We ran ωB97M-V//r2SCAN+rVV10 on the etch step *TiF + HF(g) → *TiF-F + H (on 1 O) (HF splitting its H-F bond; once the site has reacted with 1 HF) on pristine (101) facet of anatase TiO2 (A = 1.16 nm² per surface cell) (remark: not checked against measurements; other bonds change too) and found that its energy of the same dissociation (from the separated reactants to its lowest product found, which may be bonded otherwise than in the equation) is 0.03 eV.